Simulation summary

compound & symmetry & case & theory & remark & result \\
\hline
TaTiMgLiO$_{6}$ & R3, no. 146 & elements: metals & r2SCAN & - & minimum anti-site pair energy -0.01 eV \\
TlO$_{2}$H & Cmc2$_{1}$, no. 36 & scheme: MBD-FI, parts: layers & HSE06+TS (on r2SCAN+rVV10's structures) & - & exfoliation energy from HSE06 with the Tkatchenko–Scheffler correction 59.8 meV/Å² \\
Al$_{4}$Gd$_{3}$SiO$_{11}$N & F222, no. 22 & - & r2SCAN & the magnetic order is undecided & largest atomic magnetic moment 6.88 μB; μ_0M_s 0.00 T; min(E$_{non}$-FM) − E$_{FM}$ -1 meV per magnetic atom \\
Ta$_{4}$Zn$_{2}$LaBa$_{5}$O$_{18}$ & P3, no. 143 & - & r2SCAN & the magnetic order is undecided & net spin moment 0.03 Bohr magnetons per atom \\
Ag2CuAsO4 & P1 & - & r2SCAN & - & mass per unit volume 6.44 g/cm3; formation energy with respect to competing phases 71 meV atom⁻¹; cohesive energy per atom 3.75 eV/atom \\
BaMgGa & P4/nmm & - & r2SCAN & - & formation energy from the elements -0.37 eV/atom \\
Na2O & Fm-3m & (111) surface & r2SCAN & - & surface energy 0.42 J m-2 \\
HfCdO$_{3}$ & R$\bar{3}$, no. 148 & - & G0W0@r2SCAN (with r2SCAN's spin-orbit coupling added) & - & calculated min. direct gap (G0W0, incl. SOC) 5.09 eV; calculated difference between the direct and fundamental band gaps (G0W0+SOC) 0.15 eV \\
BiLu$_{7}$O$_{12}$ & C2/c, no. 15 & - & r2SCAN & - & bulk elastic modulus 159 GPa \\
CoFeP(101) & Pnma, no. 62 & - & r2SCAN & - & workfunction 4.51 eV \\
Zn$_{4}$CdSe$_{5}$ & I$\bar{4}$, no. 82 & - & r2SCAN & - & volume 23.8 Å^3/atom \\
Mg$_{26}$AgSe$_{26}$At & F$\bar{4}$3m, no. 216 & - & HSEsol & - & volume 26.3 Å^3/atom \\
MoVZn$_{2}$RbO$_{8}$ & R3, no. 146 & - & r2SCAN & - & calculated energy band gap 3.53 eV \\
GdCe$_{3}$SrRb$_{7}$S$_{12}$ & P2, no. 3 & - & r2SCAN+rVV10 & - & bulk elastic modulus 39 GPa \\
Al$_{2}$Ru$_{3}$Sc & Cmmm, no. 65 & - & r2SCAN & - & formation energy from the elements -0.65 eV/atom \\
Zn4GaAl5Se12 & P1 & - & r2SCAN & - & formation energy from the elements -0.90 eV/atom \\